Computed values

At the ωB97M-V//ωB97X-D3(BJ) level, gaseous OsO2F2⁻ (anion of: difluorodioxoosmium) shows a ground-state spin multiplicity of 2.
According to ωB97M-V//ωB97X-D3(BJ), gaseous MoCp2(NH2)⁺ (cation of: amidobis(cyclopentadienyl)molybdenum) has a ground-state spin multiplicity of 1.
At the ωB97M-V//ωB97X-D3(BJ) level, gaseous MoCp2F⁺ (cation of: bis(cyclopentadienyl)fluoromolybdenum) shows a ground-state spin multiplicity of 1.
At the ωB97M-V//ωB97X-D3(BJ) level, gaseous IrHCl2 shows a ground-state spin multiplicity of 3.